Simulation summary

* Cl-terminated Si(100)-(2×1) (one Cl per dimer atom), surface Cl atom (bonded to Hf of the adsorbate; 0.9 Å below the adsorbate-free surface's top heavy atom) beside reacted Hf(OMe)4 (turned into C4H12Cl2HfO4 (with Cl2 from the slab, on Si)), adsorbed at a surface density of 0.85 × 10¹⁴ per cm²: PBEsol ΔSCF on r2SCAN+rVV10 geometries (remark: its lab check passed, but had no case like this; other products may be lower) core-level Cl 2p3/2 binding energy (from the vacuum level of the adsorbate-free surface, calibrated to one measured line) 203.50 eV
* low-density a-InGaZnO4 model with ρ = 4.75 g·cm⁻³, O atom (neighbours Ga at 1.85 Å (which has 4 O), Ga at 1.88 Å (4 O), In at 2.20 Å (6 O)), defect-free quenched configuration #6: HSE06 ΔSCF on r2SCAN geometries (remark: not checked against measurements; a learned potential made the glass) core-level O 1s binding-energy shift (relative to its element's mean in the defect-free film) -0.09 eV
* SiMeCl3 adsorbed on hydroxylated monoclinic ZrO2(-111), with 4.5 bridging OH per nm², non-dissociative adsorption, θ = 0.75 nm⁻²: r2SCAN+rVV10 (remark: not checked against measurements; partly dissociated, with a bond stretched by over 18%; at best metastable, as a reacted form is lower in r2SCAN+rVV10; a bond of the surface opens) adsorption energy (negative if bound) -1.81 eV
* Sb-doped wurtzite AlN with Sb on 8.33% of cation sites, cell and ions relaxed to zero stress, single Al44Sb4N48 SQS cell: DFT (LDA) longitudinal sound speed along c at open circuit 9.59 km/s
* zinc-blende GaAs (space group F-43m), W on Ga's site, charge +1, 2 unpaired electrons, no free-carrier scattering, 1e20 defects/cm³: PBEsol (partly with r2SCAN force constants) + T-matrix and Boltzmann transport (remark: the same calculation in r2SCAN missed its lab check on dopants that give free carriers; the defect's scattering is probably a little low; leaves out scattering by the defect's spin or reorientation) lattice thermal conductivity at 200 K 29.4 W/(m K), lattice thermal conductivity at 400 K 16.6 W/(m K), lattice thermal conductivity at 600 K 11.6 W/(m K)
* 3C-SiC (space group F-43m), Mn on C's site: DD-RSH-CAM (remark: less sure for a partly filled d or f shell; a charge may not be stable; this method missed its lab check) transition level above valence band (+3/+2) 0.29 eV, transition level below conduction band (+3/+2) 2.16 eV
* tungsten disilicide (space group I4/mmm, #139), vacancy-mediated migration of Ti, occupying the W lattice site, associated with a missing W atom: RPBE on r2SCAN geometries (remark: not checked against measurements; may not be converged with the cell's size) solute-vacancy binding energy (positive if they attract) 0.03 eV
* In–O bond cleavage in In(OH)2(H2O)-OIn(OH)2(H2O) (a cluster model of In2O3) by HBr in aqueous solution, 1 M pre-complexed etchant, +3 explicit H2O, new metal-ligand bond forms first: ωB97M-V/C-PCM//B3LYP-D4 (remark: this method missed its lab check; a structure keeps a stray imaginary mode; the metal has fewer neighbors than in many solids, so may react far more easily than its film; the metal may hold too few waters; ωB97M-V's barriers on metals are below measured ones; forms with a further bridge, which can be much lower, were left out) Gibbs energy barrier at 25 °C (largest rise from the reactants or any minimum reached first) 38.5 kJ/mol, log10 of the Eyring rate per bond in s⁻¹ (25 °C, 1 mol/L of preassociated etchant) 6.1
* reaction Ru(CH2CHCH2)2* + O* → Ru(CH2CHCH2)(CH2CHCH)* + OH* on the Ru(0001) surface: harmonic transition-state theory on r2SCAN+rVV10//rev-vdW-DF2 (remark: the same calculation in rev-vdW-DF2 missed its lab check on barriers; a lower path, on which other bonds change too, may exist; the barrier may be far too high, as the path may not begin at the reactant's lowest pose) log10 of the forward rate constant in s⁻¹ (200 °C, per site at unit coverages) -5.3, log10 of the forward rate constant in s⁻¹ (300 °C, per site at unit coverages) -1.9, log10 of the forward rate constant in s⁻¹ (400 °C, per site at unit coverages) 0.4, log10 of the backward rate constant in s⁻¹ (300 °C, per site at unit coverages) -0.5
* m-hafnia, Mg dopant on a Hf site adjacent to an O monovacancy, 0 charge state, on the oxygen site with 3 hafnium neighbors between 2.04 and 2.14 Å: DFT-r2SCAN Bader charge of O (one atom 2.0 Å from the defect's centre) -1.33 e, Bader charge of O (one atom 2.1 Å from the defect's centre) -1.34 e, Bader charge of O (one atom 2.3 Å from the defect's centre) -1.38 e, Bader charge of O (one atom 2.4 Å from the defect's centre) -1.36 e, Bader charge of Hf (one atom 2.8 Å from the defect's centre) 2.60 e, Bader charge of O (one atom 3.0 Å from the defect's centre, the lower in value of 2 sorts there) -1.39 e
* ordered Hf0.5Zr0.5O2 (space group Pc, #7), Al dopant on a Hf site adjacent to an Al dopant on a Hf site, ferroelectric orthorhombic phase with alternating (001) planes of Hf and Zr, q = -2: DFT-r2SCAN (remark: such values missed their lab check, which had only other elements) initial-state Zr 3d binding-energy shift from the perfect crystal (one atom 2.7 Å from the defect's centre) -0.33 eV, initial-state Zr 3d binding-energy shift from the perfect crystal (one atom 3.4 Å from the defect's centre) -0.64 eV, initial-state Hf 4f binding-energy shift from the perfect crystal (one atom 4.3 Å from the defect's centre) -0.56 eV, initial-state Zr 3d binding-energy shift from the perfect crystal (one atom 5.3 Å from the defect's centre) -0.53 eV
* gaseous BH(NH3), name: amminehydridoboron: CCSD(T)//ωB97X-D3(BJ) (remark: not checked against measurements; a ground state's spin is unsure; spin-contaminated) vertical ionization energy 6.54 eV, adiabatic ionization energy 6.19 eV
* amorphous SiO2 surface with an OH density of 4.1 nm⁻², inhibitor layer of butyl(dimethylamino)dimethylsilane (bound by SiMe2(nBu)(NMe2) + H* → SiC6H15* + C2H7N), cell footprint 1.45 nm²: ωB97M-V//r2SCAN+rVV10 (remark: r2SCAN+rVV10 missed its lab check on layers' densities and losses; one patch of a glass that a learned potential made; the slab has a lower form) saturation coverage (until sites run out or further molecules gain over 0.6 eV less than the first) 2.8 molecules per nm²
* oxygen-deficient ferroelectric o-phase HfO2 (Pca2_1), uncompensated, O-site vacancy fraction 1.56%, (001) film at +2% biaxial strain, Hf32O63 cell, uniform polarization reversal with the polar and spacer layers swapping roles: DFT (LDA) (remark: the same calculation in r2SCAN+rVV10 missed its lab check; real films switch at far lower fields) intrinsic coercive field from the path's steepest slope (forward) 33.2 MV/cm, intrinsic coercive field from the path's steepest slope (backward) 27.5 MV/cm
* an isolated pair of neutral S and Nb atoms, lowest electronic state found, classical scattering by the repulsive part of the potential, by centre-of-mass energy: scalar-relativistic ωB97M-V (remark: not checked against measurements) momentum-transfer cross section (at 100 eV) 3.88 Å², momentum-transfer cross section (at 300 eV) 2.37 Å², momentum-transfer cross section (at 1000 eV) 1.17 Å², momentum-transfer cross section (at 3000 eV) 0.562 Å²
* Al(N(CH3)2)3Cl adsorbed on Al/Sc-terminated Al3Sc(111): rev-vdW-DF2 (remark: this method missed its lab check) formation energy (against Al(s), CH4(g), NH3(g), HCl(g) and H2(g)) 1.19 eV
* hydrogen interstitial (H_i) in a-In-Ga-Zn-O with In:Ga:Zn = 5:1:3, +1 charge, hydroxyl H on an O linked to Zn at 2.03 Å and In at 2.36, 2.39 Å, next O at 2.27 Å from H: DFT-r2SCAN (remark: a learned potential made the glass; this method's wavenumbers just missed their lab check) harmonic O-H stretch wavenumber 3705 cm-1, O-H bond length 0.969 Å, Bader charge of H 0.57 e
* gas-phase electron-impact dissociative ionization RuH2(CO)3 + e⁻ → RuH2(CO)2⁺ (rearranged) + CO + 2e⁻: B2GP-PLYP-D3(BJ)//ωB97X-D3(BJ) (remark: not checked against measurements) thermochemical threshold energy at 0 K 10.05 eV
* amorphous Si3N4 with 4.3 NH2 and 4.3 NH per nm², reaction Mo(CO)6 → MoC6O6(NH2)* (in which the surface's Si-N bond parts, with what it took from the surface in brackets) at a full inhibitor layer of 1,2,4-triazole (bound by triazole + NH2* → C2H2N3* + NH3; 3.4 per nm²), less one molecule per cell,, 1.16 nm² cell, gas at 10 Pa: transition-state theory on r2SCAN+rVV10 (remark: not checked against measurements; its edge-sharing tetrahedra may be unusually reactive; one patch of a glass that a learned potential made; the slab has a lower form; with estimated vibrations) log10 of the prefactor of the reaction from the adsorbed state in s⁻¹ (250 °C) 12.2, log10 of the rate constant of the reaction from the adsorbed state in s⁻¹ (250 °C) -7.4
* gaseous SnMe(CF3), name: methyl(trifluoromethyl)tin: B2GP-PLYP-D3(BJ)//ωB97X-D3(BJ) (remark: not checked against measurements) vertical ionization energy 9.02 eV, adiabatic ionization energy 8.57 eV, vertical electron affinity 1.32 eV, adiabatic electron affinity 1.45 eV, anion vertical detachment energy 1.51 eV
* the gas-phase dissociation NiHCl⁻ → NiCl⁻ + H: ωB97M-V//ωB97X-D3(BJ) (remark: not checked against measurements; a ground state's spin is unsure) dissociation energy at 0 K 3.52 eV
* wurtzite zinc(II) oxide, Mg dopant on a Zn site adjacent to a Zn monovacancy, charge -1, spin 1/2, about Cs symmetry, nucleus: Zn with 4 O at 1.96 to 1.98 Å, 3.55 Å from the atom with the most spin: PBEsol on HSE06 geometries (remark: the isotropic part lacks core polarization) isotropic ⁶⁷Zn hyperfine coupling a -2.93 MHz, axial ⁶⁷Zn hyperfine coupling b (A∥ = a + 2b) -0.43 MHz
* yttrium-doped Hf0.5Zr0.5O2, antipolar orthorhombic phase (Pbca), 12.5% of cation sites doped, 3.12% of oxygen sites vacant as compensation, cell and ions relaxed to zero stress, single Hf14Zr14Y4O62 SQS cell: DFT-r2SCAN shortest edge of the pseudocubic cell 5.076 Å, middle edge of the pseudocubic cell 5.139 Å, longest edge of the pseudocubic cell 5.268 Å
* amorphous indium-zinc oxide (1:1 In:Zn), In atom (neighbours O at 2.07, 2.09, 2.09, 2.17 and 2.42 Å; nearest metal Zn at 2.88 Å; 4.97 Å from the defect) at an O vacancy (charge +1; the missing O was bonded to 1 In and 3 Zn; nearest metals In at 1.8 Å, Zn at 1.9 Å, Zn at 2.2 Å, Zn at 2.6 Å and Zn at 3.3 Å): LAK on r2SCAN geometries (remark: a learned potential made the glass; it may ionize in a larger cell; this form is never the stable one in HSE06) net s spin on the atom (in its PAW sphere) 0.002 electrons, net p spin on the atom (in its PAW sphere) 0.001 electrons, net d spin on the atom (in its PAW sphere) 0.001 electrons
* tungsten (space group Im-3m, #229), free-standing (110) nanofilm (thickness 4.04 nm), thickness 18 ML, temperature 300 K, current direction [1-1-1]: PBEsol on rescaled r2SCAN geometries (remark: not checked against measurements) ballistic conductance per width 51.1 G₀/nm, ballistic conductance per cross-sectional area 0.985 ×10¹⁵ S/m², ratio to the bulk's ballistic conductance per area 1.03, ratio to the bulk's conductivity (at the same constant relaxation time) 0.924
* gas-phase bond fission of TiF2Cl yielding TiFCl + F: ωB97M-V//ωB97X-D3(BJ) (remark: not checked against measurements) bond dissociation energy at 0 K 6.17 eV
* bare C54-TiSi2(001), surface Ti atom (bonded to 8 Si, and to 2 F and W of the adsorbate; 0.2 Å above the adsorbate-free surface's top heavy atom) beside intact adsorbed WF6, coverage 0.64 per nm²: RPBE ΔSCF on r2SCAN+rVV10 geometries (remark: its lab check passed, but had no case like this; the thin slab distorts; the surface is metastable, as it has a lower form; its calibration, in a metal, may not carry over; at best metastable, as a reacted form is lower) core-level Ti 2p3/2 binding energy (from the Fermi level, calibrated to one measured line) 454.36 eV
* addition reaction Ta((CH3)3CN)(N(CH3)2)3(g) + CH3OH(g) → Ta((CH3)3CNH)(N(CH3)2)3(CH3O)(g): PBE0-D3(BJ)//ωB97X-D3(BJ) (remark: not checked against measurements) activation enthalpy at 298 K (from separated reactants, singlet path) -0.6 kJ/mol
* Sn-O bond-breaking step in wet etching of SnO2 (modeled by the Sn(OH)3-OSn(OH)3 cluster) by liquid water, extra explicit H2O: 3, medium: pure water, reaction: hydrolysis: r2SCAN-D4/SMD//B3LYP-D4 (remark: this method missed its lab check; the change with temperature is unreliable; the metal has fewer neighbors than in many solids, so may react far more easily than its film; the metal may hold too few waters; ωB97M-V's barriers on metals are below measured ones; forms with a further bridge, which can be much lower, were left out) log10 of the Eyring rate per bond in s⁻¹ (80 °C, in pure water) 6.2, log10 of the Eyring rate per bond in s⁻¹ (160 °C, in pure water) 7.3
* corundum (aluminum oxide), Be dopant on an Al site, in the q = -1 charge state: DFT-r2SCAN (remark: such values missed their lab check) initial-state O 1s binding-energy shift from the perfect crystal (mean over 3 atoms 1.6 Å from the defect's centre) -0.36 eV, initial-state O 1s binding-energy shift from the perfect crystal (mean over 3 atoms 2.5 Å from the defect's centre) -1.35 eV, initial-state O 1s binding-energy shift from the perfect crystal (mean over 3 atoms 3.0 Å from the defect's centre) -0.28 eV, initial-state O 1s binding-energy shift from the perfect crystal (one atom 4.4 Å from the defect's centre) -0.62 eV
* one sodium atom on an unsupported 1T-phase ZrS2 monolayer with one sulfur vacancy on the upper side, at its adsorption site for approach from above, sheet supercell of 47 atoms: HSE06+rVV10 on r2SCAN+rVV10 geometries highest filled level relative to the vacuum (on the atom's side) -4.55 eV, lowest empty level relative to the vacuum (on the atom's side) -4.28 eV
* a single Ru adatom on Zn(0001): r2SCAN+rVV10 (remark: this method missed its lab check on metal adatoms; the adatom is partly embedded, or the surface buckles under it) adsorption energy from the free atom (negative if bound) -3.793 eV